When Co₄Al₁₃ [#58] is calculated with MACE-MPA-0 (machine-learned potential), the K0 is 131 GPa. When Ga₂S₂Te [#109] is calculated with r²SCAN, the K0 is 30 GPa. We ran MACE-MPA-0 (machine-learned potential) on Nb₆CuAsP [#174] (remark: doubtful: the cell is unstable against strain in DFT) and found that its K0 is 184 GPa. We ran SevenNet-l3i5 (machine-learned potential) on InAl₄N₂P₃ [#160] and found that its K0 is 88 GPa. We ran PET-OMAD-S+D3(BJ) (machine-learned potential) on AlGa₃TeS₂Se [#8] and found that its K0 is 34 GPa. When CuAs2Se [P3m1] is calculated with LDA, the K0 is 64 GPa. We ran GGA-PBEsol on WMo8 [I4/mmm] and found that its K0 is 285 GPa. When Nb2Rh [I4/mcm] is calculated with PET-MAD-S 1.6 (machine-learned potential), the K0 is 193 GPa.